Calculated properties

rhombohedral V3RuTe6 (#148) by BEEF-vdW (remark: not the ground state; doubtful: the cell and its end members may not have kept one structure) => ΔH_mix relative to Ru2Te3 (R-3) and V2Te3 (R-3) 13.37 meV atom⁻¹
Z phase (NbCrN), (110) surface, 8.5 Å thick by optB88-vdW (remark: doubtful: it includes the strain energy of another functional's geometry) => surface energy per unit area 2.3 J m⁻²
monoclinic lanthanum(III) tungstate (#15) by BEEF-vdW (remark: doubtful: it includes the strain energy of another functional's geometry) => formation energy -2.7 eV per atom [lab value: formation enthalpy -4540 kJ/mol]
monoclinic palladium(II) selenite (#12), two-dimensional (2D) nanosheet, N = 3 layers by rVV10 => cleavage energy Ecl 0.5 J m⁻²
monoclinic MnAg4Au4Cu2 (#8) by LDA (remark: doubtful: it includes the strain energy of another functional's geometry) => ΔH_mix relative to MnAu8Cu2 (C2/m) and MnAg8Cu2 (C2/m) -30.10 meV atom⁻¹
tetragonal InBN2 (#122), (110) surface, 7.9 Å thick by GGA-PBEsol => surface energy per unit area 1.3 J m⁻²
tetragonal NpOS (#129), (100) surface, 3.7 Å thick by GGA-PBEsol (remark: doubtful) => mean density of states in a window of roughly ±0.2 eV centred on EF 2.157 states/eV per atom, electron spin polarization in an energy window around EF 100 %
triclinic WMo4Ni (#2) by SevenNet-l3i5 (machine-learned potential) => mean atomic volume 15 A^3/atom
Pd3AuBi2Sb6 (R-3), neutral Bi vacancy, 48-atom cell by SCAN+rVV10 => mean density of states in a window of roughly ±0.4 eV centred on EF 0.403 states/eV per atom
Pb4CdS5 (I4/m), (001) surface, 8.8 Å film by r²SCAN => electron affinity χ 3.3 eV
cubic InNiGe (#216), neutral nickel on the germanium site, supercell of 24 atoms by HSE => mean density of states in a window of roughly ±0.4 eV centred on EF 0.368 states/eV per atom
triclinic InNH5OF4 (#2), neutral hydrogen vacancy (site 3 of 5), supercell of 24 atoms by PBEsol+D3(BJ) => total spin moment ms of the cell 1 μB, largest on-site spin moment 0.316 μB
hexagonal InAl2C (#194), gallium dopant on an indium site, substituted fraction x = 1/8 by LDA => mean density of states in a window of roughly ±0.4 eV centred on EF 0.175 states/eV per atom
rhombohedral InAsSnS (#160) by GGA-PBEsol => calculated bandgap energy 0.0 eV
monoclinic ZrTa7Al4C4 (#8) by SevenNet-0 (machine-learned potential) => mean atomic volume 15 A^3/atom
monoclinic Ti4GeSb7 (#6) by HISS => mean density of states in a window of roughly ±0.4 eV centred on EF 0.272 states/eV per atom